## chalcopyrite CuBSe2 in I-42d
r2SCAN meta-GGA results
ε_inf: 8.85
ionic contribution to the dielectric constant: 1.06
refractive index: 2.97
birefringence Δn: 0.025
normal-incidence reflectivity from ε_∞: 0.247
electronic polarisability: 11.7 Å³ per formula unit

## Ca2N (dicalcium nitride) in R-3m, rhombohedral
r2SCAN+rVV10 results
square root of the per-axis mean-square displacement (MSD) of Ca at 0 K: 0.050 angstrom
square root of the per-axis mean-square displacement (MSD) of N at 0 K: 0.063 angstrom

## MnZrF6 (manganese hexafluorozirconate) in C2/m, monoclinic
r2SCAN+U+rVV10 results
remark: has imaginary modes; without LO-TO splitting
highest-frequency Γ mode without LO–TO splitting: 600 cm⁻¹

## In2AlMoO6 in R3, rhombohedral, at 600 K
r2SCAN+U results
median mean free path Λ of thermal energy carriers: 41 nm
median heat-carrier speed: 3.6 km/s
median lifetime of heat-carrying phonons: 9.3 ps

## Mg3TeO6 (magnesium orthotellurate) in R3, rhombohedral
r2SCAN meta-GGA results
largest component of the Pockels tensor: 0.84 pm/V
(n³r)_max: 4.89 pm/V
maximum electro-optic figure of merit n³r/ε (ε along the field): 0.54 pm/V

## MgGaN in P4/nmm, tetragonal, at 300 K
r2SCAN meta-GGA results
percentage ratio of third-order to harmonic forces under classical thermal sampling: 17
Γ_4ph as a percentage of Γ_total for heat-carrying phonons: 10
percentage of lattice thermal conductivity from wave-like tunnelling: 2

## YCuW2O8 in P-1, triclinic, n-type carriers
HSE06 with spin–orbit coupling results
Seebeck coefficient at 900 K and a carrier concentration of 1e+18 cm⁻³: -745 μV/K
Seebeck coefficient at 900 K and a carrier concentration of 1e+19 cm⁻³: -547 μV/K
Seebeck coefficient at 900 K and a carrier concentration of 1e+20 cm⁻³: -349 μV/K
Seebeck coefficient at 900 K and a carrier concentration of 1e+21 cm⁻³: -157 μV/K

## CaSn2Se3 in Immm, orthorhombic
HSE06 with spin–orbit coupling results
S_undoped(600 K): 52 μV/K
S_undoped(900 K): 31 μV/K

## Ca3SiO in Pnma, holes
r2SCAN with spin–orbit coupling results
remark: The undoped crystal's own electrons and holes change the coefficient by 10 μV/K or more up to 10¹⁸ per cm³ at 600 K and up to 10¹⁹ at 900 K, and the second set's often at heavier doping and lower temperature too. Those values hang on the gap, and on giving electrons and holes the same relaxation time. r2SCAN usually makes a gap too narrow. HSE06 gives these bands a gap of 0.62 eV
Seebeck coefficient at 300 K and a carrier concentration of 1e+18 cm⁻³: 393 μV/K
Seebeck coefficient at 300 K and a carrier concentration of 1e+19 cm⁻³: 210 μV/K
Seebeck coefficient at 300 K and a carrier concentration of 1e+20 cm⁻³: 72 μV/K
Seebeck coefficient at 300 K and a carrier concentration of 1e+21 cm⁻³: 23 μV/K

## alpha-Na2PtO3, n-type carriers
HSE06 with spin–orbit coupling results
Seebeck coefficient at 600 K and a carrier concentration of 1e+18 cm⁻³: -712 μV/K
Seebeck coefficient at 600 K and a carrier concentration of 1e+19 cm⁻³: -514 μV/K
Seebeck coefficient at 600 K and a carrier concentration of 1e+20 cm⁻³: -318 μV/K
Seebeck coefficient at 600 K and a carrier concentration of 1e+21 cm⁻³: -137 μV/K

## Rb2PbO3 in Cmc21, orthorhombic
r2SCAN meta-GGA results
constant-volume specific heat (Cv, 298 K): 0.311 kJ/(kg K)

## EuBr2 in P4/n, at 300 K
r2SCAN+rVV10 results
intragrain lattice thermal conductivity along a for a grain size of 100 nm: 0.53 W/(m K)
κ_L along b in a single 100 nm grain: 0.53 W/(m K)
c-axis lattice thermal conductivity of a single 100 nm grain: 0.45 W/(m K)

## Sr5Mo2N7 in P-1, triclinic
r2SCAN with spin–orbit coupling results
remark: The undoped crystal's own electrons and holes change the coefficient by 10 μV/K or more up to 10¹⁸ per cm³ at 900 K, and the second set's often at heavier doping and lower temperature too. Those values hang on the gap, and on giving electrons and holes the same relaxation time. r2SCAN usually makes a gap too narrow. HSE06 gives these bands a gap of 2.09 eV; The holes are so heavy that they may hop rather than move in bands, which the calculation assumes
undoped electrical conductivity over relaxation time at 900 K: 0.00097 ×10¹⁸ per Ω m s

## Sr2Zr7O16 in R-3, rhombohedral, at 600 K
r2SCAN meta-GGA results
intragrain lattice thermal conductivity along a for a grain size of 100 nm: 2.8 W/(m K)
κ_L along b in a single 100 nm grain: 2.8 W/(m K)
c-axis lattice thermal conductivity of a single 100 nm grain: 2.9 W/(m K)

## MgInGaO4 in R3m, rhombohedral
r2SCAN meta-GGA results
remark: signs depend on the cell's orientation
optical-phonon contribution to the Pockels tensor element r33: -1.99 pm/V
optical-phonon contribution to the Pockels tensor element r51: 0.29 pm/V
optical-phonon contribution to the Pockels tensor element r22: 0.17 pm/V
optical-phonon contribution to the Pockels tensor element r13: -0.51 pm/V

## RbCO2N5 in Cc, monoclinic, n-type carriers
HSE06 with spin–orbit coupling results
remark: The electrons are so heavy that they may hop rather than move in bands, which the calculation assumes
Seebeck coefficient at 600 K and a carrier concentration of 1e+18 cm⁻³: -817 μV/K
Seebeck coefficient at 600 K and a carrier concentration of 1e+19 cm⁻³: -619 μV/K
Seebeck coefficient at 600 K and a carrier concentration of 1e+20 cm⁻³: -420 μV/K
Seebeck coefficient at 600 K and a carrier concentration of 1e+21 cm⁻³: -218 μV/K

## BaMg2S3 in Immm, orthorhombic
r2SCAN meta-GGA results
strongest IR peak position: 291 cm⁻¹
infrared intensity I_IR of the strongest IR-active phonon: 615 km/mol
IR intensity summed over all modes: 2720 km/mol
wavenumber of the highest-lying longitudinal polar phonon: 418 cm⁻¹

## Ag2HgSnSeS3 in Cm, monoclinic
r2SCAN with spin–orbit coupling results
remark: The undoped crystal's own electrons and holes change the coefficient by 10 μV/K or more up to 10¹⁸ per cm³ at 300 K, up to 10¹⁹ at 600 K and up to 10²⁰ at 900 K, and the second set's often at heavier doping and lower temperature too. Those values, of which some even have their sign reversed, hang on the gap, and on giving electrons and holes the same relaxation time. r2SCAN usually makes a gap too narrow. HSE06 gives these bands a gap of 0.83 eV
S_undoped(300 K): -266 μV/K
S_undoped(600 K): -137 μV/K
S_undoped(900 K): -98 μV/K

## SrSb2F12 in P-1, triclinic
r2SCAN+rVV10 results
vibrational Helmholtz energy A_vib at 50 K: 56 meV atom⁻¹
vibrational Helmholtz energy A_vib at 100 K: 53 meV atom⁻¹
vibrational Helmholtz energy A_vib at 200 K: 40 meV atom⁻¹
vibrational Helmholtz energy A_vib at 298 K: 18 meV atom⁻¹
vibrational Helmholtz energy A_vib at 600 K: -87 meV atom⁻¹
vibrational Helmholtz energy A_vib at 1000 K: -282 meV atom⁻¹

## C3H10Mn2N2Se2 in Cmc21, orthorhombic
HSE06 hybrid DFT results
ε_inf: 3.51
refractive index: 1.87
birefringence Δn: 0.152
normal-incidence reflectivity from ε_∞: 0.092
electronic polarisability: 23.7 Å³ per formula unit

## simmonsite (Na2LiAlF6), at 300 K
r2SCAN meta-GGA results
percentage ratio of third-order to harmonic forces under classical thermal sampling: 18
Γ_4ph as a percentage of Γ_total for heat-carrying phonons: 17
percentage of lattice thermal conductivity from wave-like tunnelling: 26

## double perovskite Sr2MnUO6
r2SCAN+U results
rms displacement of Sr along the a axis at 298 K: 0.088 angstrom
RMS atomic displacement (Sr, b axis, 298 K): 0.090 angstrom
square root of the c-axis mean-square displacement (MSD) of Sr at 298 K: 0.089 angstrom
rms displacement of Mn along the a axis at 298 K: 0.077 angstrom
RMS atomic displacement (Mn, b axis, 298 K): 0.076 angstrom
square root of the c-axis mean-square displacement (MSD) of Mn at 298 K: 0.075 angstrom

## rock salt lanthanum phosphide
r2SCAN+rVV10 results
absolute Raman scattering efficiency of the strongest line: 0 ×10⁻⁹ per cm per sr
Raman scattering efficiency integrated over the whole spectrum: 0 ×10⁻⁹ per cm per sr

## isokite (CaMg(PO4)F), n-type carriers
HSE06 with spin–orbit coupling results
Seebeck coefficient at 600 K and a carrier concentration of 1e+18 cm⁻³: -493 μV/K
Seebeck coefficient at 600 K and a carrier concentration of 1e+19 cm⁻³: -298 μV/K
Seebeck coefficient at 600 K and a carrier concentration of 1e+20 cm⁻³: -124 μV/K

## 1T-PtSe2 in P-3m1, Pt 4f core level, reference: platinum, in space group 225
r2SCAN meta-GGA results
E_B referred to the Fermi level: 72.90 eV
XPS binding energy shift: 1.83 eV
initial-state contribution to the core-level shift: 1.27 eV
screening contribution to ΔE_B: 0.56 eV

## Cs3PdH5 in P4/mbm, tetragonal, n-type carriers
r2SCAN with spin–orbit coupling results
Seebeck coefficient at 600 K and a carrier concentration of 1e+18 cm⁻³: -655 μV/K
Seebeck coefficient at 600 K and a carrier concentration of 1e+19 cm⁻³: -457 μV/K
Seebeck coefficient at 600 K and a carrier concentration of 1e+20 cm⁻³: -265 μV/K
Seebeck coefficient at 600 K and a carrier concentration of 1e+21 cm⁻³: -108 μV/K

## BeCdSn2As4 in I-4, tetragonal
r2SCAN with spin–orbit coupling results
remark: The undoped crystal's own electrons and holes change the coefficient by 10 μV/K or more up to 10¹⁸ per cm³ at 600 K and up to 10¹⁹ at 900 K, and the second set's often at heavier doping and lower temperature too. Those values, of which some even have their sign reversed, hang on the gap, and on giving electrons and holes the same relaxation time. r2SCAN usually makes a gap too narrow. HSE06 gives these bands a gap of 0.77 eV
intrinsic σ/τ along the a axis at 300 K: 0.00024 ×10¹⁸ per Ω m s
intrinsic σ/τ along the a axis at 600 K: 0.043 ×10¹⁸ per Ω m s
intrinsic σ/τ along the a axis at 900 K: 0.35 ×10¹⁸ per Ω m s
ratio of c-axis electrical conductivity to relaxation time at 300 K without doping: 0.00015 ×10¹⁸ per Ω m s
ratio of c-axis electrical conductivity to relaxation time at 600 K without doping: 0.028 ×10¹⁸ per Ω m s
ratio of c-axis electrical conductivity to relaxation time at 900 K without doping: 0.22 ×10¹⁸ per Ω m s

## MgGeSe2 in P-3m1, trigonal, n-type carriers
HSE06 with spin–orbit coupling results
Seebeck coefficient at 300 K and a carrier concentration of 1e+18 cm⁻³: -289 μV/K
Seebeck coefficient at 300 K and a carrier concentration of 1e+19 cm⁻³: -123 μV/K
Seebeck coefficient at 300 K and a carrier concentration of 1e+20 cm⁻³: -98 μV/K
Seebeck coefficient at 300 K and a carrier concentration of 1e+21 cm⁻³: -44 μV/K

## AgTiO(AsO4) in C2/c
r2SCAN with spin–orbit coupling results
remark: The holes are so heavy that they may hop rather than move in bands, which the calculation assumes
undoped electrical conductivity over relaxation time at 900 K: 0.00023 ×10¹⁸ per Ω m s

## Ag2Mo3Te3O16 in C2, monoclinic, holes
HSE06 with spin–orbit coupling results
remark: The holes are so heavy that they may hop rather than move in bands, which the calculation assumes
Seebeck coefficient at 600 K and a carrier concentration of 1e+18 cm⁻³: 758 μV/K
Seebeck coefficient at 600 K and a carrier concentration of 1e+19 cm⁻³: 559 μV/K
Seebeck coefficient at 600 K and a carrier concentration of 1e+20 cm⁻³: 361 μV/K
Seebeck coefficient at 600 K and a carrier concentration of 1e+21 cm⁻³: 166 μV/K

## Ca2SnTe3 in Immm, orthorhombic, n-type carriers
HSE06 with spin–orbit coupling results
Seebeck coefficient at 300 K and a carrier concentration of 1e+18 cm⁻³: -500 μV/K
Seebeck coefficient at 300 K and a carrier concentration of 1e+19 cm⁻³: -306 μV/K
Seebeck coefficient at 300 K and a carrier concentration of 1e+20 cm⁻³: -132 μV/K
Seebeck coefficient at 300 K and a carrier concentration of 1e+21 cm⁻³: -23 μV/K

## Rb2SiAs2 in Ibam
r2SCAN+rVV10 and r2SCAN results
mean longitudinal optical phonon energy: 19 meV